Crystal, Case, Functional, Remark, Result
polar o-HfO₂ with 3.12% of the cations replaced by Ca and 1.56% of the O sites left vacant as compensation, "film orientation (001), biaxial strain -2%, one Hf₃₁CaO₆₃ SQS, switching path: uniform, polar ↔ spacer layer swap", HSE06 on r2SCAN+rVV10 geometries, -, computed band gap (at the transition state) 5.58 eV
"orthorhombic (oIII, Pca2_1) ZrO₂ with 3.12% of its oxygen sites left vacant without charge compensation", "-2% biaxially strained (111) film, modeled with a cell of Zr₃₂O₆₂", LDA, not checked against measurements, computed band gap (counting any defect levels) 1.31 eV
B-doped wurtzite Ga₀.₇₅Sc₀.₂₅N with B on 8.33% of cation sites, "fully relaxed, single Ga₃₂Sc₁₂B₄N₄₈ SQS", HSE06, this method missed its lab check, computed band gap (counting any defect levels) 3.11 eV
"polar orthorhombic (Pca2_1) HfO₂, Al on 3.12% of cation sites, Sc on 3.12% of cation sites, compensating O vacancies on 1.56% of O sites", "stress-free boundary conditions, one quasirandom Hf₃₀AlScO₆₃ simulation cell, whole-cell polarization switching that swaps polar and spacer layers", HSE06 on r2SCAN+rVV10 geometries, another path to the same state is lower, computed band gap (at the transition state) 5.40 eV